Calculated properties

crystal & symmetry & functional & bulk modulus [GPa] \\
\hline
BiRuSe & P2$_1$/c, #14 & GGA-PBEsol & 123 \\
CaGeTe$_2$ & P4/mmm, #123 & GGA-PBEsol & 47 \\
Zn$_2$Cu$_2$SrBa & P$\bar{3}$m1, #164 & HSE & 33 \\
Ga$_2$In$_4$P$_3$As$_3$ & P3m1, #156 & PET-OMAD-S (machine-learned potential) & 61 \\
Ga$_2$FeSe$_4$ & I$\bar{4}$, #82 & PET-OMat-S (machine-learned potential) & 36 \\
HfSc$_2$Mg & P4/mmm, #123 & HSE & 62 \\
YSc3Al4Ge4 & Cm & PET-MAD-S 1.6 (machine-learned potential) & 91 \\
W$_2$NbTa & Imm2, #44 & MACE-MPA-0 (machine-learned potential) & 281 \\
InB$_3$N$_4$ & P$\bar{4}$m2, #115 & HSE & 306 \\
Ga$_2$InAsSb$_2$ & Cm, #8 & GGA-PBEsol & 52 \\
CaRu2GeAs & I4mm & GGA-PBEsol & 120 \\
Hg2SSe & Pmn21 & PET-OMat-S (machine-learned potential) & 44 \\